When CaRhPd in Imma, no. 74 is calculated with r2SCAN meta-GGA, the single-crystal elastic constant C44 is 65.1 GPa, the single-crystal elastic constant C55 is 67.3 GPa and the single-crystal elastic constant C66 is 42.2 GPa. When Fr2MnI5 in I4mm is calculated with r2SCAN+U+rVV10, the electron band mass is 1.80 m_0. We ran r2SCAN shifted to the HSE06 gap on CaAl3AmO7 in P21 and found that its n(589 nm) nearly ⊥ bc is 1.71, its n at 589 nm along the indicatrix axis 4° from the crystallographic c axis is 1.72 and its index of refraction along b at a wavelength of 589 nm is 1.74. When SrAg2SnSi in I4mm, no. 107 is calculated with r2SCAN meta-GGA, the reflectivity for light of wavelength 450 nm is 45 %, the reflectivity for light of wavelength 550 nm is 42 %, the reflectivity for light of wavelength 633 nm is 35 % and the reflectivity for light of wavelength 650 nm is 34 %. We ran r2SCAN shifted to the HSE06 gap on Zr2CoIrBi2 in Pm, no. 6 and found that its index of refraction along b at a wavelength of 589 nm is 5.49, its refractive index at 589 nm for light polarized at 32° to a is 5.57 and its n at 589 nm along the indicatrix axis 42° from the crystallographic c axis is 5.60. When Ru2TiGe in Fm-3m is calculated with HSE06+SOC, the electron band mass is 0.53 m_0. We ran r2SCAN meta-GGA on Na3Cr3SiS8 in R-3m and found that its computed minimum direct band gap is 1.66 eV. When Ra2YWO6 in R-3m, no. 166 is calculated with r2SCAN+U, the atomic volume is 15 Å3/atom. We ran r2SCAN meta-GGA on Ag4ZnAl2 in R-3m and found that its maximum ρλ over the transport axes is 12.1 ×10⁻¹⁶ Ω m². When La3AgAu in Cmcm, no. 63 is calculated with r2SCAN meta-GGA, the La 5d projected DOS at the Fermi level (states/eV per La atom) is 1.04, the La 4f projected DOS at the Fermi level (states/eV per La atom) is 0.12, the Ag 4d projected DOS at the Fermi level (states/eV per Ag atom) is 0.061 and the Au 5d projected DOS at the Fermi level (states/eV per Au atom) is 0.095. When ordered CaMg0.75Zn0.25 in P4/mmm, no. 123 is calculated with r2SCAN meta-GGA, the EFG tensor eigenvalue Vzz for Zn is -0.11 ×10²¹ V/m², the asymmetry parameter of the electric field gradient at Zn is 0.00, the size of the Zn NMR quadrupolar coupling CQ is 0.313 MHz and the frequency of the uppermost Zn NQR line is 0.094 MHz. We ran r2SCAN+rVV10 on Ba6SbPo2I3 in C2/m, no. 12 and found that its EFG tensor eigenvalue Vzz for Sb is 3.09 ×10²¹ V/m², its asymmetry parameter of the electric field gradient at Sb is 0.07, its size of the Sb NMR quadrupolar coupling CQ is 40.5 MHz, its frequency of the uppermost Sb NQR line is 12.1 MHz, its EFG tensor eigenvalue Vzz for Po is 7.86 ×10²¹ V/m² and its asymmetry parameter of the electric field gradient at Po is 0.02. We ran HSE06 hybrid DFT on YNiIrGe2 in I-4m2, no. 119 and found that its computed VBM–CBM gap is 0.0 eV. We ran HSE06 hybrid DFT on SrTiSiO5 in C2/c, no. 15 and found that its computed VBM–CBM gap is 4.5 eV. We ran r2SCAN meta-GGA on LaPd7 in Fm-3m, no. 225 and found that its distance between the nearest lanthanum and palladium atoms is 2.86 angstrom and its closest Pd–Pd contact distance is 2.86 angstrom. We ran r2SCAN meta-GGA on Ra2AcOsO6 in Fm-3m, no. 225 and found that its formation energy from the elements is -2.6 eV per atom. We ran r2SCAN meta-GGA on Mg3HfAu4 in P4/mmm, no. 123 and found that its Fermi-level DOS including spin-orbit effects is 0.39 per eV per atom. We ran r2SCAN meta-GGA on CaEuCu2Sb2 in P-3m1, no. 164 and found that its magnitude of the Eu spin magnetic moment with spin-orbit coupling is 6.85 μ_B and its total ms (with SOC) is 7.02 μB per formula unit. When Sc4SiPSe2 in P2/m, no. 10 is calculated with r2SCAN meta-GGA, the CIELAB lightness is 68, the a* value is 2, the b* value is 6 and the C* is 6. When Cu2AuZn in P4/mmm, no. 123 is calculated with r2SCAN meta-GGA, the density of electronic states at εF is 0.28 per eV per atom. When Rb3CuTe2 in R-3c, no. 167 is calculated with r2SCAN+rVV10 shifted to the HSE06 gap, the no(589 nm) is 1.97 and the RI at 589 nm (along c) is 2.25. We ran r2SCAN meta-GGA on SmBiO4 in C2/c and found that its valence-band hole effective mass at an angle of 12° to the reciprocal axis c* is 2.9 m_0, its hole effective mass along the b axis is 4.7 m_0 and its hole eff. mass (12° from a) is 4.8 m_0. We ran r2SCAN+rVV10 on K4Re2OCl10 in I4/mmm, no. 139 and found that its formation energy relative to the convex hull is 16 meV per atom, its cohesive energy is 3.80 eV per atom, its D_calc is 3.51 g/cm3 and its E_form (SOC) is -1.694 eV per atom. We ran r2SCAN meta-GGA on Ni3Al2 in Fdd2, no. 43 and found that its n(Ni 3d) per atom summed over filled states is 8.9, its centroid of the occupied Ni 3d PDOS (EF = 0) is -1.94 eV, its n(Al 3p) per atom summed over filled states is 2.4 and its centroid of the occupied Al 3p PDOS (EF = 0) is -4.22 eV. When LuPd5As in P4/mmm, no. 123 is calculated with r2SCAN meta-GGA, the size of the As NMR quadrupolar coupling CQ is 23.1 MHz and the frequency of the uppermost As NQR line is 11.5 MHz. When Na3AlP3O9N in P213, no. 198 is calculated with HSE06 hybrid DFT, the computed VBM–CBM gap is 6.9 eV. When Mn2FeCo2IrAl2 in P-4m2, no. 115 is calculated with r2SCAN meta-GGA, the free-carrier plasma energy without interband screening is 2.53 eV, the first (lowest) plasmon energy is 18.46 eV, the fraction of incident sunlight absorbed by an opaque specimen is 48 %, the light transmittance τv of a 10 nm layer is 22 %, the width of the hyperbolic region is 0.00 eV and the average interband ε₂ between 800 and 2500 nm is 27. We ran r2SCAN+rVV10 on CaZn2Br6·6H2O in C2/m, no. 12 and found that its effective mass of electrons along the crystallographic b axis is 0.39 m_0, its effective mass of electrons in the [101] direction is 0.39 m_0 and its me* at 2° from [10−1] is 0.44 m_0. We ran r2SCAN+rVV10 on K3GaBi2 in Ibam, no. 72 and found that its electron density-of-states effective mass is 0.089 m_0, its 300 K effective density of conduction-band states NC is 6.6e+17 per cm³, its energy offset of the second conduction band from the first is 0.74 eV, its effective mass of holes is 1.5 m_0, its hole density-of-states effective mass is 3.2 m_0 and its Nv at 300 K is 1.4e+20 per cm³. We ran r2SCAN meta-GGA on Ca2AuSn in P4/mmm, no. 123 and found that its Ca 3d projected DOS at the Fermi level (states/eV per Ca atom) is 0.24, its Au 5d projected DOS at the Fermi level (states/eV per Au atom) is 0.054, its Sn 5s projected DOS at the Fermi level (states/eV per Sn atom) is 0.038 and its Sn 5p projected DOS at the Fermi level (states/eV per Sn atom) is 0.62. When Ti2CrSi2 in P4/mbm, no. 127 is calculated with r2SCAN meta-GGA, the Ti 3d projected DOS at the Fermi level (states/eV per Ti atom) is 0.61, the Cr 3d projected DOS at the Fermi level (states/eV per Cr atom) is 0.62 and the Si 3p projected DOS at the Fermi level (states/eV per Si atom) is 0.11. When LaAc3Al4O12 in R-3m is calculated with r2SCAN meta-GGA, the atomic volume is 11 Å3/atom.